First-principles data

GFN1-xTB (tight binding) run on MoS₂, sheet, uniaxial strain ε_xx = +1.5%, x ∥ shortest lattice vector finished: average electron effective mass = 0.52 m_0
revTPSS run on La₃Si₂N₃O₄ (#71), +2.25% biaxial strain in (001), no Poisson relaxation finished: average electron effective mass = 0.47 m_0
PW91 run on K₂TaNbO₆ (#160), (0001) plane strained biaxially by +4.5% finished: average electron effective mass = 1.57 m_0
PBE run on PbWO₄ (#141) finished: average electron effective mass = 0.92 m_0